amorphous InGaZnO4 of low density (5.24 g/cm³), O atom (bonded to 2 In and 1 Ga; 3.78 Å from the defect) at interstitial H (charge -1; as H on metal; nearest metals Ga at 1.6 Å, In at 2.7 Å, Ga at 2.7 Å, Ga at 2.9 Å and Zn at 2.9 Å); r²SCAN (remark: not checked against measurements; a learned potential made the glass; usually not the lowest form at this charge; without the cell's charged background, about 0.2 eV higher per unit of positive charge; with the core hole its sign may differ); initial-state ΔBE(O 1s) vs. the O mean in the defect-free film 0.39 eV; initial-state contribution to the O 1s binding energy shift, referenced to the same atom with no defect present -0.07 eV
dried amorphous SiO2 surface with strained, exposed Si and a free OH density of 1.4 nm⁻², N atom (in C2H6N; bonded to 2 C, and to Si of the surface) of reacted SiH(NMe2)3 (split into C4H13N2Si (on O) and C2H6N (on Si)), surface coverage 0.69 nm⁻²; HSE06 ΔSCF on r2SCAN+rVV10 geometries (remark: not checked against measurements; one small patch, and a learned potential made the glass; the surface is metastable, as it has a lower form; other products may be lower); N 1s core-level shift (CLS) referenced to N with 2 C and one Si as bonded neighbors in the free tris(dimethylamino)silane (3DMAS) molecule 0.74 eV
monoclinic HfO2 [P21/c], As on Hf's site, net spin 0 μB at charge +1 and 1 μB at charge 0; HSE (remark: one charge is never the lowest (negative U); the host also self-traps holes; such barriers missed their lab check, and real ones can be far lower); classical hole capture barrier at charge 0 from the configuration coordinate diagram 0.18 eV; hole capture barrier from Marcus theory (initial charge state 0) 0.06 eV